## TaAu5 [P4/mmm], neutral Au vacancy (site 3 of 3), 24-atom cell
r2SCAN results
mean outward relaxation of the nearest neighbours around the defect: -0.031 Å
largest displacement magnitude among host-lattice atoms: 0.059 Å

## TlCr5Se8 [C2/m], neutral Se vacancy (site 4 of 4), 28-atom cell
r2SCAN results
mean outward relaxation of the nearest neighbours around the defect: 0.120 Å
largest displacement magnitude among host-lattice atoms: 0.601 Å

## Cu4 La1 Pt1 [F-43m, cubic], point defect v(Pt)[0], 24 atoms/cell
r2SCAN results
mean outward relaxation of the nearest neighbours around the defect: 0.029 Å
largest displacement magnitude among host-lattice atoms: 0.057 Å

## KV5S8 [C2/m], neutral V vacancy (site 3 of 3), 28-atom cell
r2SCAN results
mean outward relaxation of the nearest neighbours around the defect: 0.047 Å
largest displacement magnitude among host-lattice atoms: 0.230 Å